Computed values

G₀W₀@r2SCAN run on SrBe₂(PO₄)₂ [P3̄] finished: calculated Eg,dir − Eg (G0W0, no excitonic effects) = 0.22 eV
G₀W₀@r2SCAN run on K₄BeP₂ [R3̄m] finished: calculated Eg,dir − Eg (G0W0, no excitonic effects) = 0.02 eV
G₀W₀@r2SCAN run on ZrNBr [Pmmn] finished: calculated Eg,dir − Eg (G0W0, no excitonic effects) = 0.00 eV
G₀W₀@r2SCAN run on Y₃Cu₃Sb₄ [I4̄3d] finished: calculated Eg,dir − Eg (G0W0, no excitonic effects) = 0.04 eV
G₀W₀@r2SCAN run on Cs₂TlAlH₆ [Fm3̄m] finished: calculated Eg,dir − Eg (G0W0, no excitonic effects) = 0.89 eV
G₀W₀@r2SCAN run on Ca(SH)Br [P6₃mc] finished: calculated Eg,dir − Eg (G0W0, no excitonic effects) = 0.00 eV
G₀W₀@r2SCAN run on rubidium hexafluorobismuthate [Fm3̄m] finished: calculated Eg,dir − Eg (G0W0, no excitonic effects) = 0.00 eV
G₀W₀@r2SCAN run on geikielite (MgTiO3) [R-3] finished: calculated Eg,dir − Eg (G0W0, no excitonic effects) = 0.02 eV
G₀W₀@r2SCAN run on barium sulfate [Pnma] finished: calculated Eg,dir − Eg (G0W0, no excitonic effects) = 0.03 eV
G₀W₀@r2SCAN run on Cs₂SiH₂Br₄ [I4/mmm] finished: calculated Eg,dir − Eg (G0W0, no excitonic effects) = 0.08 eV
G₀W₀@r2SCAN run on Cs2Li2SiO4 [P-1] finished: calculated Eg,dir − Eg (G0W0, no excitonic effects) = 0.15 eV
G₀W₀@r2SCAN run on CaAlBO₄ [Pnma] finished: calculated Eg,dir − Eg (G0W0, no excitonic effects) = 0.29 eV
G₀W₀@r2SCAN run on Rb₂Sn₂O₃ [I2₁3] finished: calculated Eg,dir − Eg (G0W0, no excitonic effects) = 0.04 eV
G₀W₀@r2SCAN run on BaHCl [P4/nmm] finished: calculated Eg,dir − Eg (G0W0, no excitonic effects) = 0.00 eV
G₀W₀@r2SCAN run on phase A (Mg₇Si₂O₈(OH)₆) finished: calculated Eg,dir − Eg (G0W0, no excitonic effects) = 0.12 eV
G₀W₀@r2SCAN run on RbAlS₂ [C2/c] finished: calculated Eg,dir − Eg (G0W0, no excitonic effects) = 0.00 eV